Computed values

formula; symmetry; case; theory; result
4H-SiC; P63mc; Pt on C's site, on the 2a site with 4 Si neighbours at a mean 1.89 Å; HSE06 hybrid DFT; "distance between Pt and its nearest neighbor Si in the -1 charge state 2.22 angstrom; off-center displacement of Pt (charge state -1) 0.42 angstrom"
diamond cubic Si; Fd-3m; interstitial Pt; r2SCAN meta-GGA; distance between Pt and its nearest neighbor Si in the 0 charge state 2.39 angstrom
tetragonal GeSi3; P-4m2; silicon-site platinum (Pt_Si), chemically ordered alloy, 1c position with a first shell of 4 Si at a mean radius of 2.36 Å; r2SCAN meta-GGA; "distance between Pt and its nearest neighbor Si in the +2 charge state 2.35 angstrom; off-center displacement of Pt (charge state +2) 0.08 angstrom; distance between Pt and its nearest neighbor Si in the +1 charge state 2.34 angstrom; off-center displacement of Pt (charge state +1) 0.05 angstrom; distance between Pt and its nearest neighbor Si in the 0 charge state 2.32 angstrom; off-center displacement of Pt (charge state 0) 0.19 angstrom"